First-principles data

| Compound | Symmetry | Case | Method | Result |
|---|---|---|---|---|
| cubic Li2AuSb | F-43m, #216 | +0.75% strain applied along the [110] axis | PBEsol | electronic density of states near the Fermi level (within about 0.2 eV) 0.085 states/eV per atom; E(ε) − E(0) 0.119 meV atom⁻¹; uniaxial normal stress (compression negative) 0.381 GPa |
| orthorhombic LaCrC2 | Amm2, #38 | under 4 GPa | BLYP | electronic density of states near the Fermi level (within about 0.2 eV) 0.371 states/eV per atom; Fermi-surface average of vF 2.480 10⁵ m/s; spin polarization around the Fermi energy 6.27 %; largest atomic spin magnetic moment 1.386 μB |
| tetragonal LaTeSe2O | P4/nmm, #129 | - | mBEEF | electronic density of states near the Fermi level (within about 0.2 eV) 0.150 states/eV per atom |
| tetragonal HfRh4Ag2Si | P4/mmm, #123 | - | optB88-vdW | electronic density of states near the Fermi level (within about 0.2 eV) 0.572 states/eV per atom |
| CuAu-type LiBi | - | - | TPSS | electronic density of states near the Fermi level (within about 0.2 eV) 0.322 states/eV per atom; Fermi-surface average of vF 13.65 10⁵ m/s |
| WSn2S6 | C2/m | +2% uniaxial strain along [010] | LDA | electronic density of states near the Fermi level (within about 0.2 eV) 0.478 states/eV per atom |
| tetragonal Zr2GeP3 | P-4m2, #115 | lattice fixed to that of Zr2GeAs3 | TASK | electronic density of states near the Fermi level (within about 0.2 eV) 0.313 states/eV per atom |
| orthorhombic W2MoCo3 | Pmm2, #25 | under 1.5 GPa | LDA | electronic density of states near the Fermi level (within about 0.2 eV) 1.143 states/eV per atom |